First-principles data

Calculations on Cs2NaInI4 in P2/m (+3% biaxial strain in the (001) plane) with LDA yield a strain energy per atom of 3.314 meV per atom and a mean in-plane normal stress in the tension-positive convention of 0.400 GPa.
Calculations on tetragonal Y₂SiMoO₈ in I4̄, #82 (+2.4% biaxial strain in the (001) plane, other dimensions held) with PBEsol yield a strain energy per atom of 15.78 meV per atom and a mean in-plane normal stress in the tension-positive convention of 8.640 GPa.
With SCAN+rVV10, we obtain for trigonal AcHgO₆I in P312, #149 (-1.5% biaxial strain in the (0001) plane) a strain energy per atom of 4.772 meV per atom and a mean in-plane normal stress in the tension-positive convention of -3.221 GPa.
With PET-OMat-S (machine-learned potential), we obtain for 4H-carborundum in P6₃mc, #186 (-1.2% biaxial strain in the (0001) plane) a strain energy per atom of 5.630 meV per atom and a mean in-plane normal stress in the tension-positive convention of -7.340 GPa.
Calculations on half-Heusler lithium zinc arsenide (-2% uniaxial strain along [110]) with WC yield a strain energy per atom of 2.510 meV per atom and an applied uniaxial stress (σ > 0 for tension) of -2.239 GPa.
With PBEsol, we obtain for triclinic Ag₄S₃O₃ in P1, #1 (+2% biaxial strain in the (100) plane) a strain energy per atom of 3.092 meV per atom and a mean in-plane normal stress in the tension-positive convention of 1.535 GPa.
Calculations on wurtzite zinc telluride in P6₃mc, #186 (+5.4% shear strain between [1-100] and [11-20]) with r2SCAN yield a strain energy per atom of 6.400 meV per atom and a shear stress of 1.325 GPa.
With mBEEF, we obtain for rhombohedral GaBAs₂ in R3m, #160 (-0.5% biaxial strain in the (10-10) plane) a strain energy per atom of 1.561 meV per atom and a mean in-plane normal stress in the tension-positive convention of -1.087 GPa.
With MS-B86bl, we obtain for magnesium aluminum oxide spinel (-0.8% biaxial strain in the (111) plane) a strain energy per atom of 1.813 meV per atom and a mean in-plane normal stress in the tension-positive convention of -3.497 GPa.
With r2SCAN, we obtain for rhombohedral Pb₂MgSnTe₄ in R3m, #160 (+2% biaxial strain in the (11-20) plane, other dimensions held) a strain energy per atom of 5.949 meV per atom and a mean in-plane normal stress in the tension-positive convention of 1.133 GPa.
Calculations on triclinic CsSnGaF₆ in P1, #1 (-2.4% uniaxial strain along [001]) with CAM-B3LYP yield a strain energy per atom of 0.527 meV per atom and an applied uniaxial stress (σ > 0 for tension) of -0.356 GPa.
Calculations on monoclinic ordered Ta₀.₅Nb₀.₅OBr₂I in Cm, #8 (+1.6% uniaxial strain along [001], other dimensions held) with r²SCAN+rVV10 yield a strain energy per atom of 0.542 meV per atom and an applied uniaxial stress (σ > 0 for tension) of 0.378 GPa.